[r2SCAN+rVV10] a single Ni adatom at an A step (with a square microfacet) of Pt(111) (remark: this method missed its lab check on metal adatoms; the slab's magnetism may be an artefact): E_ads(step foot) relative to the gas-phase atom (negative = exothermic) = -4.953 eV
[GGA-PBEsol] single Mg adatom at a square-microfacet (A-type) step on the Ru(0001) surface (remark: the same calculation in r2SCAN+rVV10 missed its lab check on metal adatoms): E_ads(step foot) relative to the gas-phase atom (negative = exothermic) = -3.292 eV